DFT results

Np5 P6 Y1 (space group C2/m, #12) was studied in r2SCAN, where its yttrium 4d occupation number per atom equals 1.9, its neptunium 6d occupation number per atom equals 2.3, its neptunium 5f occupation number per atom equals 4.1, its DOS-weighted average of E − EF over occupied Np 5f states equals -0.79 eV, its phosphorus 3p occupation number per atom equals 3.7 and its DOS-weighted average of E − EF over occupied P 3p states equals -2.54 eV.
Within r2SCAN+rVV10, C12H10N2O7S2Zn2 (space group P-1, #2) is found to have a nitrogen 2p occupation number per atom of 3.6, a N 2p-band center vs. VBM (occupied states) of -4.96 eV, a hydrogen 1s occupation number per atom of 0.6, a H 1s-band center vs. VBM (occupied states) of -6.31 eV, a zinc 3d occupation number per atom of 9.9 and a Zn 3d-band center vs. VBM (occupied states) of -4.81 eV.
Ge1 Rh2 Sb1 (space group Pmn21, #31) was studied in r2SCAN, where its rhodium 4d occupation number per atom equals 8.4, its DOS-weighted average of E − EF over occupied Rh 4d states equals -2.89 eV, its germanium 4s occupation number per atom equals 1.5, its DOS-weighted average of E − EF over occupied Ge 4s states equals -8.99 eV, its germanium 4p occupation number per atom equals 2.6 and its DOS-weighted average of E − EF over occupied Ge 4p states equals -3.71 eV.
Within r2SCAN, Ge1 La1 Rh2 (space group Cmcm, #63) is found to have a germanium 4s occupation number per atom of 1.3, a DOS-weighted average of E − EF over occupied Ge 4s states of -9.27 eV, a germanium 4p occupation number per atom of 2.7 and a DOS-weighted average of E − EF over occupied Ge 4p states of -3.51 eV.
Within r2SCAN, YScPdZn (space group P4mm) is found to have an yttrium 4d occupation number per atom of 2.3, a DOS-weighted average of E − EF over occupied Y 4d states of -1.96 eV, a scandium 3d occupation number per atom of 1.9, a DOS-weighted average of E − EF over occupied Sc 3d states of -1.90 eV, a palladium 4d occupation number per atom of 9.3 and a DOS-weighted average of E − EF over occupied Pd 4d states of -3.45 eV.
Ag7Zn2Ga2 (space group Imm2) was studied in r2SCAN, where its silver 4d occupation number per atom equals 9.8, its DOS-weighted average of E − EF over occupied Ag 4d states equals -5.21 eV, its zinc 3d occupation number per atom equals 10, its DOS-weighted average of E − EF over occupied Zn 3d states equals -7.79 eV, its gallium 4s occupation number per atom equals 1.5 and its DOS-weighted average of E − EF over occupied Ga 4s states equals -6.71 eV.
C19H15NO5 (space group P-1) was studied in r2SCAN+rVV10, where its carbon 2p occupation number per atom equals 2.7, its C 2p-band center vs. VBM (occupied states) equals -4.92 eV, its hydrogen 1s occupation number per atom equals 0.7, its H 1s-band center vs. VBM (occupied states) equals -5.45 eV, its oxygen 2p occupation number per atom equals 4.4 and its O 2p-band center vs. VBM (occupied states) equals -3.68 eV.
Ba2MgSbAs (space group Cmc21) was studied in r2SCAN+rVV10, where its arsenic 4s occupation number per atom equals 1.8, its As 4s-band center vs. VBM (occupied states) equals -9.20 eV, its arsenic 4p occupation number per atom equals 5.0 and its As 4p-band center vs. VBM (occupied states) equals -1.17 eV.
Cu3 Ga3 Se2 Te4 (space group Cc, #9) was studied in r2SCAN+rVV10, where its copper 3d occupation number per atom equals 9.8, its Cu 3d-band center vs. VBM (occupied states) equals -2.30 eV, its gallium 4s occupation number per atom equals 1.1, its Ga 4s-band center vs. VBM (occupied states) equals -7.61 eV, its gallium 4p occupation number per atom equals 1.8 and its tellurium 5s occupation number per atom equals 1.7.
Cu4 La11 Zn9 (space group Cmmm, #65) was studied in r2SCAN, where its lanthanum 5d occupation number per atom equals 2.7, its DOS-weighted average of E − EF over occupied La 5d states equals -1.70 eV, its lanthanum 4f occupation number per atom equals 0.2, its DOS-weighted average of E − EF over occupied La 4f states equals -1.15 eV, its copper 3d occupation number per atom equals 9.6 and its DOS-weighted average of E − EF over occupied Cu 3d states equals -3.46 eV.
ordered BaTe0.8S0.2 (space group Immm, #71) was studied in r2SCAN+rVV10, where its sulfur 3p occupation number per atom equals 5.5 and its S 3p-band center vs. VBM (occupied states) equals -1.29 eV.
Within r2SCAN, P5 Yb1 (space group P21/m, #11) is found to have an ytterbium 5d occupation number per atom of 1.9, an ytterbium 4f occupation number per atom of 13.5, a DOS-weighted average of E − EF over occupied Yb 4f states of -0.99 eV, a phosphorus 3p occupation number per atom of 3.4 and a DOS-weighted average of E − EF over occupied P 3p states of -3.84 eV.